According to r²SCAN+rVV10, chromatite (CaCrO4) has a ΔEf of -2.56 eV atom⁻¹. Experimentally, it has a formation enthalpy of -1379 kJ/mol (298.15 K).

At the rSCAN level, a neutral Ga vacancy (next to 2 As and 2 P) in orthorhombic Ga3Al2P4As in Imm2, orthorhombic (30-atom supercell) (remark: doubtful: the moment doesn't fit the electron count, so bands are partly filled on this k-mesh) shows a computed max. energy gap near EF of 1.280 eV and a computed HOMO-LUMO gap of 0.000 eV.